r²SCAN+rVV10 shifted to the HSE06 gap gives C6H18Cl2N2O2Zn in P21 a refractive index extrapolated to infinite wavelength of 1.57, a high-frequency dielectric constant of 2.45, a refractive index at a wavelength of 589 nm of 1.58, an optical anisotropy Δn in the long-wavelength limit of 0.028, an optical birefringence at 589 nm of 0.029 and an Abbe number of 61.